Calculations on orthorhombic NbTi₆Hf [Amm2, no. 38] with r2SCAN yield a largest spin moment within a sphere of 0.71 μB. With r2SCAN, we obtain for V2RhIr [P4/mmm] a largest spin moment within a sphere of 0.54 μB. Calculations on tetragonal Al₂Pt₉Fe [P4/mmm, no. 123] with r2SCAN yield a largest spin moment within a sphere of 3.62 μB. Calculations on monoclinic Fe₃La₂Ge₅ [C2/m, no. 12] with r2SCAN yield a largest spin moment within a sphere of 2.63 μB and a best other order less best altermagnet of -57 meV per magnetic atom. Calculations on orthorhombic CuGd₂RbS₄ [Cmcm, no. 63] with r2SCAN yield a largest spin moment within a sphere of 6.95 μB and a best other order less best altermagnet of -3.5 meV per magnetic atom. With r2SCAN, we obtain for CrRh2 [Cmcm] a largest spin moment within a sphere of 2.60 μB. With r2SCAN, we obtain for Mn2Pd3 [I4/mmm] a largest spin moment within a sphere of 4.08 μB. As measured, Mn2Pd3 (phase not stated) has an ordered moment of 4.3 μB (for Mn, neutron diffraction). With r2SCAN, we obtain for rhombohedral Mn₉ZrHf₂ [R-3m, no. 166] a largest spin moment within a sphere of 3.36 μB. Calculations on tetragonal Fe₄Nb₅Si₄ [I4/m, no. 87] with r2SCAN yield a largest spin moment within a sphere of 2.60 μB and a best other order less best altermagnet of -270 meV per magnetic atom. Calculations on rhombohedral GaNiBa₂ [R3m, no. 160] with r2SCAN+rVV10 yield a largest spin moment within a sphere of 0.06 μB. With r2SCAN+U, we obtain for monoclinic AuUP₂O₈ [C2/m, no. 12] a largest spin moment within a sphere of 0.90 μB. Calculations on triclinic FeKRbO₃ [P-1, no. 2] with r2SCAN+U yield a largest spin moment within a sphere of 3.13 μB. Calculations on tetragonal Fe₂VTa₃ [P4/mmm, no. 123] with r2SCAN yield a largest spin moment within a sphere of 1.48 μB. Calculations on K3Tl3MnO8 [R-3m] with r2SCAN yield a largest spin moment within a sphere of 2.61 μB. With r2SCAN+rVV10, we obtain for K3YPu2S6 [C2/m] a largest spin moment within a sphere of 4.73 μB. With r2SCAN+rVV10, we obtain for triclinic OsTl₃Br₇ [P1, no. 1] a largest spin moment within a sphere of 1.17 μB.